[DFT (r2SCAN)] NiMnZr4As2 (Pm): volume = 18.2 Å³/atom
[DFT (r2SCAN)] In3ScLa2 (P4/mmm): shear modulus = 26.4 GPa, Young's modulus = 68.5 GPa, Poisson ratio = 0.30, density = 6.62 g/cm³, hydrostatic bulk modulus = 55.8 GPa, universal anisotropy index = 2.5